Computed values

compound & space group & theory & optical dielectric constant ε$_∞$ (PBEsol) \\
\hline
FeSi-type RuSi & P213 & PBEsol, on the structure from r2SCAN0 & 44.63 \\
Be$_2$Si$_2$AsP$_3$ & C2 & PBEsol, on the structure from r2SCANh & 9.97 \\
anti-Ruddlesden–Popper Ca$_4$As$_2$O & - & PBEsol, on the structure from r2SCANh & 8.16 \\
magnesium vanadium oxide MgVO$_3$ & Cmcm & PBEsol, on the structure from r2SCAN+U & 3.75 \\